Task: estimate the r2SCAN-D4//ωB97X-D3(BJ) result for the gas-phase reaction MoF5I + HI → MoF4I2 + HF (remark: the same calculation in ωB97M-V missed its lab check on activation energies).
Answer: ΔH‡(298 K) relative to separated reactants on the singlet surface 74.2 kJ mol⁻¹

Q: What does optB88-vdW//rev-vdW-DF2 give for SiBr3CH3 adsorbed on Si-terminated Mo5Si3(110) (remark: the same calculation in rev-vdW-DF2 missed its lab check; an adsorbed state has a lower form, perhaps behind a barrier)?
A: The adsorption energy E_ads (negative = bound) is -0.61 eV and the formation energy referenced to gas-phase CH4, SiH4, HBr and H2 is -2.93 eV.

Task: estimate the rev-vdW-DF2 result for an antiparallel bilayer of SnS2 on HfS2 sliding from AbC AcB to AbC BaC stacking (sites lettered from the bottom, anions in capitals, strained to a common lattice) (remark: not checked against measurements).
Answer: maximum lateral shear stress between the layers, starting from AbC AcB stacking 375 MPa

Task: estimate the HSE06 on r2SCAN geometries result for an O atom (bonded to 1 In and 3 Zn; 3.07 Å from the defect) at an O vacancy (charge 0; the missing O was bonded to 4 Zn; nearest metals Zn at 1.6 Å, Zn at 1.9 Å, Zn at 1.9 Å, Zn at 3.0 Å and In at 3.6 Å) in amorphous multicomponent oxide with In, Ga and Zn cations in a mole ratio of 1:1:4 (remark: such values missed their lab check; a learned potential made the glass).
Answer: ¹⁷O C_Q -1.75 MHz